Q: What does PET-OMAD-S (machine-learned potential) give for TaV2Mo5 in I4/mmm (on the lattice of TaNb2Mo5) (remark: without LO-TO splitting)?
A: The highest-frequency Γ mode without LO–TO splitting is 265 cm-1.

Task: estimate the PET-OMat-S (machine-learned potential) result for ordered Mn2Ga0.5Al0.5 in Cmmm.
Answer: bulk modulus B_0 186 GPa

Task: estimate the hybrid DFT (HSE06) result for In3MgBa in I-4m2 (-0.5% biaxial strain parallel to (001)) (remark: without LO-TO splitting).
Answer: highest-frequency Γ mode without LO–TO splitting 194 cm-1

Q: What does PET-MAD-S 1.6 (machine-learned potential) give for Mo3V in Immm?
A: The isotropic shear modulus μ (Hill approximation) is 92.25 GPa, the E_VRH is 237.5 GPa, the Poisson's ratio (Voigt–Reuss–Hill average) is 0.287, the polycrystalline P-wave velocity is 5.755 km/s, the transverse acoustic velocity v_T in polycrystalline form is 3.144 km/s and the Debye temperature Θ_D from the average sound velocity is 422.6 K.

Task: estimate the DFT (r2SCAN) result for Ga2SSe2 in Imm2.
Answer: computed smallest direct gap 1.877 eV

Q: What does r2SCAN+D3(BJ) give for Mo3NbS4Se2Te2 in P3m1?
A: The volume per atom is 20.5 Å³/atom.

Q: What does DFT (PBEsol) give for SnAuCu in I4/mmm?
A: The volume per atom is 17.7 Å³/atom.

Q: What does DFT (PBEsol) give for BaNaSb in P4/nmm?
A: The hole effective mass m_h* harmonically averaged over directions is 0.237 m0, the isotropic shear modulus μ (Hill approximation) is 17.03 GPa, the E_VRH is 42.51 GPa, the elastic modulus C11 is 55.95 GPa and the elastic modulus C12 is 14.33 GPa.

Task: estimate the hybrid DFT (HSE06) result for MgSiF6 in Fm-3m.
Answer: computed electronic band gap 9.91 eV

Q: What does DFT (PBEsol) give for alpha-SnS in Pnma (uniaxially strained by -0.75% along [010])?
A: The minimum optical phonon frequency ω_min at the Γ point (imaginary modes negative) is 38.18 cm-1.

Q: What does DFT (LDA) give for TaInO4 in I41/a (cell parameters taken from BiTaO4)?
A: The computed electronic band gap is 2.12 eV.

Task: estimate the optB86b-vdW result for ordered W0.5Mo0.5C in P-6.
Answer: mean density of states in a window of roughly ±0.4 eV centred on E_F 0.226 states/eV per atom

Task: estimate the LDA (VWN) result for ZnRh3 in P4/mmm (cell parameters taken from Cu3Zn).
Answer: mean density of states in a window of roughly ±0.2 eV centred on E_F 1.013 states/eV per atom and average electron speed at the Fermi level 3.540 10⁵ m/s

Q: What does hybrid DFT (HSE06) give for InBiAu2Cu in P3m1?
A: The volume per atom is 21.2 Å³/atom.

Q: What does DFT (LDA) give for BiSnIn2Au in P3m1?
A: The mean density of states in a window of roughly ±0.2 eV centred on E_F is 0.504 states/eV per atom.

Q: What does PET-OMat-S (machine-learned potential) give for GaNaS2 in I4/mcm?
A: The elastic modulus C44 is 4.11 GPa, the highest Γ-point phonon frequency of the simulation cell is 367.9 cm-1 and the Poisson's ratio (Voigt–Reuss–Hill average) is 0.320.

Task: estimate the DFT (r2SCAN) result for InVNbC in P-3m1.
Answer: volumetric mass density 7.673 g/cm^3, mean NN distance 2.315 Å, lattice constant a 3.123 Å, c lattice constant 13.88 Å and average Nb-site bond length (3 nearest neighbors) 2.177 Å

Task: estimate the hybrid DFT (HSE06) result for Li2AlGaI8 in C2.
Answer: computed smallest direct gap 3.811 eV

Task: estimate the DFT (PBEsol) result for AgLa2Sr in P4mm.
Answer: lattice constant a 3.766 Å, c lattice constant 9.233 Å, volumetric mass density 6.001 g/cm^3 and mean NN distance 3.325 Å

Task: estimate the rev-vdW-DF2 result for epsilon-InSe (-3% [0001] uniaxial strain, lateral dimensions fixed).
Answer: E(ε) − E(0) 3.217 meV atom⁻¹ and longitudinal stress in uniaxial tension (+) or compression (−) -1.202 GPa

Q: What does rev-vdW-DF2 give for AlRh in P2/m?
A: The volume per atom is 13.9 Å³/atom.

Q: What does DFT (PBEsol) give for ordered ZrIn0.5Al0.5 in Cmmm?
A: The bulk modulus B_0 is 108 GPa.

Q: What does DD-RSH-CAM give for CdSrBaF6 in Imm2?
A: The computed electronic band gap is 10.71 eV.

Q: What does DFT (PBEsol) give for SnCoMnTi in F-43m (+1.5% biaxial strain parallel to (001))?
A: The mean density of states in a window of roughly ±0.2 eV centred on E_F is 0.308 states/eV per atom, the average electron speed at the Fermi level is 1.533 10⁵ m/s, the E(ε) − E(0) is 6.743 meV atom⁻¹ and the mean biaxial stress (tension positive) is 5.211 GPa.